DFT results

amorphous SiO2 with a methylated surface, used as a model of SiOCH, having 2.8 Si-CH3 and 1.4 OH per square nanometer, reaction O-H* + Ru(PhEt)(Et-chd) → O-Ru(PhEt)(Et-chd·H)* (Ru(PhEt)(Et-chd) = (1-ethyl-1,4-cyclohexadiene)(ethylbenzene)ruthenium) at a full inhibitor layer of butylphosphonic acid (bound by BuPO3H2 + OH* → PC4H10O3* + H2O; 0.7 per nm²), 1.45 nm² periodic slab, gas held at 10 Pa by transition-state theory on optB88-vdW//r2SCAN+rVV10 (remark: not checked against measurements; one patch of a glass that a learned potential made; the product can fall back, so it assumes a further step that takes 1 s; the slab may have a lower form; with estimated vibrations) => log10 of the net rate per site in s⁻¹, ignoring competing reactions (150 °C) -13.5, log10 of the net rate per site in s⁻¹, ignoring competing reactions (250 °C) -14.0, log10 of the net rate per site in s⁻¹, ignoring competing reactions (350 °C) -14.4